At the LAK ΔSCF on r²SCAN geometries level, a Ga atom (neighbours O at 1.83, 1.94, 2.03 and 2.06 Å; H at 1.62 Å; nearest metal Ga at 3.06 Å; 1.62 Å from the defect) at an O vacancy holding two H (charge 0; as two H on metals; the missing O was bonded to 3 Ga; nearest metals Ga at 1.6 Å, Ga at 2.0 Å, Ga at 2.1 Å, Ga at 3.0 Å and Ga at 3.6 Å) in amorphous Ga2O3 (remark: not checked against measurements; a learned potential made the glass) shows a Ga 2p core-level shift (CLS) from the mean Ga binding energy in the pristine film of -0.21 eV.

According to PBEsol ΔSCF on r²SCAN geometries, a Zn–Si defect pair (Zn(Ga)–Si(As)) in cubic GaAs (charge 0, atom: Ga with 1 Si at 2.38 Å and 3 As at 2.46 to 2.50 Å, 2.4 Å from the defect) (remark: such values missed their lab check, which had only other elements; one k-point can split like atoms by about 0.3 eV; less sure, as charge may have moved towards the hole) has a Ga 2p core-level binding energy shift from the defect-free crystal of -0.40 eV.

At the LAK ΔSCF on r²SCAN geometries level, a Ga atom (neighbours O at 1.88, 1.88, 1.92 and 2.05 Å; H at 1.68 Å; nearest metal Zn at 3.12 Å; 1.68 Å from the defect) at an O vacancy with one H 2.3 Å away (charge -1; as H on metal; the missing O was bonded to 2 In and 2 Zn; the metals nearest to the vacant site are Zn at 1.6 Å, In at 1.8 Å, Zn at 1.9 Å, In at 2.3 Å and Ga at 3.4 Å) in amorphous phase of InGaZnO4 (270 K/ps quench) (remark: not checked against measurements; a learned potential made the glass; it may ionize in a larger cell; metals trap two of the electrons, and in HSE06 such forms are almost never as stable as charge +1; without the cell's charged background, about 0.2 eV higher per unit of positive charge) shows a Ga 2p core-level shift (CLS) from the mean Ga binding energy in the pristine film of -0.37 eV.

At the r²SCAN ΔSCF level, a Ga atom (neighbours O at 1.79, 1.86, 1.87 and 1.91 Å; nearest metal Ga at 3.20 Å; 2.1 Å from the defect) at an O vacancy (charge +2; the missing O was bonded to 3 Ga; nearest metals Ga at 1.9 Å, Ga at 2.1 Å, Ga at 2.4 Å, Ga at 3.1 Å and In at 3.3 Å) in amorphous In-Ga oxide (In:Ga = 1:2) (remark: not checked against measurements; a learned potential made the glass; without the cell's charged background, about 0.2 eV higher per unit of positive charge) shows a Ga 2p core-level shift (CLS) from the mean Ga binding energy in the pristine film of 0.21 eV.

According to LAK ΔSCF on r²SCAN geometries, a Ga atom (with a share of the trapped electrons; neighbours O at 1.91, 1.94, 1.96 and 2.05 Å; nearest metal Zn at 2.59 Å; 1.55 Å from the defect) at an O vacancy (charge 0; the missing O was bonded to 2 Ga and 1 Zn; nearest metals Zn at 1.5 Å, Ga at 1.6 Å, Ga at 1.8 Å, Ga at 3.1 Å and Ga at 3.3 Å) in amorphous Ga-Zn-O with Ga:Zn = 2:1 (remark: not checked against measurements; a learned potential made the glass) has a Ga 2p core-level shift (CLS) from the mean Ga binding energy in the pristine film of -0.42 eV.

According to r²SCAN ΔSCF on HSE06 geometries, a Ga atom (bonded to 5 O at 1.85 to 2.09 Å; 2.2 Å from the defect's centre; 3.2 Å into the amorphous InGaZnO4 from the interface) at interstitial H (charge +1; 1.0 Å into the amorphous InGaZnO4 from the interface) in a stack of amorphous InGaZnO4 with an amorphous HfO2 overlayer (remark: atoms' shifts narrowly missed their lab check; one small model of the interface) has a Ga 2p binding energy shift with respect to the same atom without the defect of 0.68 eV.

At the PBEsol ΔSCF on HSE06 geometries level, a Ga atom (bonded to 3 N at 1.95 to 2.00 Å; 1.9 Å from the defect's centre; 6.1 Å into the GaN from the interface at the Ga face (0001) of GaN) at an N vacancy (charge 0; spin moment 1 μB; 6.2 Å into the GaN from the interface at the N face (000-1) of GaN) in a stack of pseudomorphic Al0.25Ga0.75N on GaN(0001) (remark: atoms' shifts narrowly missed their lab check; one small model of the interface; the alloy is an ordered stand-in; the mean of any spin-split line) shows a Ga 2p XPS chemical shift relative to the average binding energy inside defect-free GaN of -0.22 eV.

At the LAK ΔSCF on r²SCAN geometries level, a Ga atom (neighbours O at 1.82, 1.87 and 1.89 Å; H at 1.58 Å; nearest metal Zn at 3.20 Å; 1.58 Å from the defect) at an O vacancy with one H 3.4 Å away (charge -1; as H on metal; the missing O was bonded to 1 In, 1 Ga and 2 Zn; the metals nearest to the vacant site are In at 1.4 Å, In at 2.1 Å, In at 2.1 Å, Zn at 3.0 Å and Ga at 3.4 Å) in amorphous In-Ga-Zn-O (In:Ga:Zn = 4:2:3) (remark: not checked against measurements; a learned potential made the glass; metals trap two of the electrons, and in HSE06 such forms are almost never as stable as charge +1; without the cell's charged background, about 0.2 eV higher per unit of positive charge) shows a Ga 2p core-level shift (CLS) from the mean Ga binding energy in the pristine film of 0.22 eV.

At the PBEsol ΔSCF on HSE06 geometries level, a Ga atom (bonded to 4 O at 1.82 to 1.90 Å; 3.4 Å from the defect's centre; 1.2 Å into the amorphous InGaZnO4 from the interface) at an O vacancy with added H (charge +3; 0.4 Å into the amorphous InGaZnO4 from the interface) in a stack of amorphous InGaZnO4 with an amorphous Al2O3 overlayer (remark: atoms' shifts narrowly missed their lab check; one small model of the interface; includes a wider rearrangement of the stack; an unsure alignment; atoms move off their sites; the passivant doesn't stay bonded at the defect) shows a Ga 2p binding energy shift with respect to the same atom without the defect of 0.68 eV, an initial-state contribution to the Ga 2p core-level shift relative to the same atom without the defect of 0.79 eV and a final-state contribution to the Ga 2p core-level shift relative to the same atom without the defect of -0.11 eV.

At the r²SCAN ΔSCF level, a Ga atom (neighbours O at 1.92, 1.96 and 1.99 Å; H at 1.61 and 1.87 Å; nearest metal Ga at 3.02 Å; 1.61 Å from the defect) at an O vacancy holding two H (charge 0; as two H on metals; the missing O was bonded to 2 Ga and 1 Zn; nearest metals Ga at 1.7 Å, Ga at 1.9 Å, Zn at 2.0 Å, Ga at 3.0 Å and Ga at 3.2 Å) in amorphous Ga-Zn-O with Ga:Zn = 5:1 (remark: not checked against measurements; a learned potential made the glass) shows a Ga 2p core-level shift (CLS) from the mean Ga binding energy in the pristine film of 0.10 eV.

At the LAK ΔSCF on r²SCAN geometries level, a Ga atom (neighbours O at 1.91, 1.91, 1.91 and 2.12 Å; H at 1.67 Å; nearest metal In at 3.13 Å; 1.67 Å from the defect) at an O vacancy holding two H (charge 0; as two H on metals; the missing O was bonded to 1 In and 2 Ga; nearest metals Ga at 1.9 Å, Ga at 2.0 Å, In at 2.5 Å, In at 3.1 Å and In at 3.3 Å) in amorphous In-Ga-O with In:Ga = 2:1 (remark: not checked against measurements; a learned potential made the glass) shows a Ga 2p core-level shift (CLS) from the mean Ga binding energy in the pristine film of -0.07 eV.

At the r²SCAN ΔSCF level, a vacancy–In defect pair (Vac(Ga)–In(Ga)) in hexagonal GaN (charge -3, atom: Ga with 4 N at 1.84 to 1.99 Å, 3.1 Å from the defect) (remark: such values missed their lab check, which had only other elements) shows a Ga 2p core-level binding energy shift from the defect-free crystal of -1.47 eV, a Ga 2p BE shift due to initial-state effects, relative to the perfect lattice of -1.44 eV and a final-state contribution to the Ga 2p core-level shift relative to the perfect crystal of -0.03 eV.

According to HSE06 ΔSCF, a Ga atom (bonded to 6 O at 1.89 to 2.29 Å; 3.3 Å from the defect's centre; 0.2 Å into the amorphous InGaZn4O7 from the interface) at an O vacancy with added NH (charge +6; 1.6 Å into the amorphous InGaZn4O7 from the interface) in a stack of amorphous HfO2 on amorphous InGaZn4O7 (remark: atoms' shifts narrowly missed their lab check; one small model of the interface; includes a wider rearrangement of the stack; an unsure alignment; atoms move off their sites; the passivant doesn't stay bonded at the defect) has a Ga 2p binding energy shift with respect to the same atom without the defect of 0.53 eV.

According to HSE06 ΔSCF on r²SCAN geometries, a Ga atom (neighbours O at 1.82, 1.84, 1.85 and 1.86 Å; nearest metal Ga at 2.80 Å; 2.42 Å from the defect) at interstitial H (charge +1; as a hydroxyl; nearest metals Ga at 2.4 Å, Zn at 2.6 Å, Ga at 2.7 Å, Zn at 2.9 Å and Ga at 3.1 Å) in amorphous Ga-Zn-O with Ga:Zn = 1:1 (remark: not checked against measurements; a learned potential made the glass; without the cell's charged background, about 0.2 eV higher per unit of positive charge) has a Ga 2p core-level shift (CLS) from the mean Ga binding energy in the pristine film of 0.10 eV.

According to HSE06 ΔSCF on r²SCAN geometries, a Ga atom (neighbours O at 1.84, 1.86, 1.93, 2.08 and 2.09 Å; nearest metal Ga at 2.99 Å) in amorphous In-Ga-Zn-O (In:Ga:Zn = 3:2:1) (defect-free, melt-quenched sample 8) (remark: not checked against measurements; a learned potential made the glass) has a Ga 2p core-level shift (CLS) from the mean Ga binding energy in the pristine film of -0.12 eV.

According to r²SCAN ΔSCF on HSE06 geometries, a Ga atom (bonded to 3 N at 1.87 to 1.89 Å; 0.0 Å from the defect's centre; 1.0 Å into the GaN from the interface) at a Ga dangling bond (backed by three N) (charge +1; 1.0 Å into the GaN from the interface) in a stack of SiO2 film on the GaN(1-100) substrate (remark: atoms' shifts narrowly missed their lab check; one small model of the interface) has a Ga 2p XPS chemical shift relative to the average binding energy inside defect-free GaN of 1.66 eV.

According to r²SCAN ΔSCF, a Ga atom (with a share of the trapped electrons; neighbours O at 1.87, 1.88 and 1.97 Å; nearest metal In at 2.67 Å; 1.79 Å from the defect) at an O vacancy holding one H (charge -1; as H on metal; the missing O was bonded to 1 In and 2 Ga; nearest metals In at 1.8 Å, Ga at 1.8 Å, Ga at 2.4 Å, Zn at 2.8 Å and In at 2.9 Å) in amorphous In-Ga-Zn-O (In:Ga:Zn = 2:3:1) (remark: not checked against measurements; a learned potential made the glass; metals trap two of the electrons, and in HSE06 such forms are almost never as stable as charge +1; without the cell's charged background, about 0.2 eV higher per unit of positive charge) has a Ga 2p core-level shift (CLS) from the mean Ga binding energy in the pristine film of -0.21 eV.

At the HSE06 ΔSCF on r²SCAN geometries level, a P–Ga defect pair (P(Ge)–Ga(Si)) in zinc-blende SiGe (an ordered alloy, charge 0, atom: Ga with 3 Ge at 2.42 to 2.43 Å and 1 P at 2.44 Å, part of the defect) (remark: such values missed their lab check, which had only other elements; one k-point can split like atoms by about 0.3 eV) shows a Ga 2p core-level binding energy shift relative to substitutional Ga on the Si site in charge state -1 of 0.67 eV.

According to LAK ΔSCF on r²SCAN geometries, a Ga atom (with a share of the trapped electrons; neighbours O at 1.89, 1.93 and 1.95 Å; nearest metal Zn at 2.55 Å; 2.29 Å from the defect) at interstitial H (charge -1; as a hydroxyl; nearest metals Ga at 2.3 Å, Zn at 2.3 Å, Zn at 2.6 Å, Zn at 2.7 Å and Zn at 2.8 Å) in amorphous In-Ga-Zn-O (In:Ga:Zn = 1:3:6) (remark: not checked against measurements; a learned potential made the glass; metals trap two of the electrons, and in HSE06 such forms are almost never as stable as charge +1; without the cell's charged background, about 0.2 eV higher per unit of positive charge) has a Ga 2p core-level shift (CLS) from the mean Ga binding energy in the pristine film of -0.47 eV.

According to LAK ΔSCF on r²SCAN geometries, a Ga atom (with a share of the trapped electrons; neighbours O at 1.85, 1.88 and 1.95 Å; nearest metal In at 2.96 Å; 3.04 Å from the defect) at interstitial H (charge -1; as a hydroxyl; nearest metals Ga at 2.3 Å, In at 2.6 Å, In at 2.8 Å, Ga at 3.0 Å and In at 3.3 Å) in amorphous In-Ga-O with In:Ga = 3:1 (remark: not checked against measurements; a learned potential made the glass; the structure isn't a minimum in HSE06; it may ionize in a larger cell; metals trap two of the electrons, and in HSE06 such forms are almost never as stable as charge +1; includes a lasting rearrangement of the glass; without the cell's charged background, about 0.2 eV higher per unit of positive charge) has a Ga 2p core-level shift (CLS) from the mean Ga binding energy in the pristine film of -0.93 eV.

According to HSE06 ΔSCF on r²SCAN geometries, a Ga atom (neighbours O at 1.83, 1.85, 1.86 and 1.90 Å; nearest metal Zn at 2.72 Å) in amorphous In-Ga-Zn-O (In:Ga:Zn = 5:1:6) (defect-free, melt-quenched sample 5) (remark: not checked against measurements; a learned potential made the glass) has a Ga 2p core-level shift (CLS) from the mean Ga binding energy in the pristine film of 0.44 eV.

At the HSE06 ΔSCF on r²SCAN geometries level, a Ga atom (with a share of the trapped electrons; neighbours O at 1.82, 1.87 and 1.91 Å; nearest metal Ga at 2.54 Å; 1.75 Å from the defect) at an O vacancy (charge 0; the missing O was bonded to 2 Ga and 1 Zn; nearest metals Ga at 1.5 Å, Ga at 1.7 Å, Zn at 2.0 Å, Zn at 3.5 Å and Ga at 3.6 Å) in amorphous In-Ga-Zn oxide (In:Ga:Zn = 1:1:2) (remark: not checked against measurements; a learned potential made the glass) shows a Ga 2p core-level shift (CLS) from the mean Ga binding energy in the pristine film of -0.44 eV.

According to r²SCAN ΔSCF, a Ga atom (neighbours O at 1.80, 1.84 and 1.85 Å; H at 1.68 Å; nearest metal Zn at 2.93 Å; 1.68 Å from the defect) at an O vacancy holding one H (charge +1; as H on metal; the missing O was bonded to 1 Ga and 2 Zn; nearest metals Ga at 1.8 Å, Zn at 1.9 Å, Zn at 2.6 Å, Zn at 3.4 Å and Ga at 3.4 Å) in amorphous Ga-Zn-O with Ga:Zn = 1:2 (remark: not checked against measurements; a learned potential made the glass; without the cell's charged background, about 0.2 eV higher per unit of positive charge) has a Ga 2p core-level shift (CLS) from the mean Ga binding energy in the pristine film of 0.10 eV.

According to HSE06 ΔSCF on r²SCAN geometries, a Ga atom (neighbours O at 1.82, 1.88 and 1.92 Å; H at 1.62 Å; nearest metal Ga at 3.09 Å; 1.62 Å from the defect) at an O vacancy holding two H (charge +2; as one H on metal and a hydroxyl; the missing O was bonded to 2 In and 1 Ga; nearest metals Ga at 1.7 Å, In at 2.3 Å, In at 2.9 Å, In at 3.3 Å and Zn at 3.4 Å) in amorphous In-Ga-Zn-O (In:Ga:Zn = 3:1:1) (remark: not checked against measurements; a learned potential made the glass; includes a lasting rearrangement of the glass; without the cell's charged background, about 0.2 eV higher per unit of positive charge) has a Ga 2p core-level shift (CLS) from the mean Ga binding energy in the pristine film of 0.71 eV.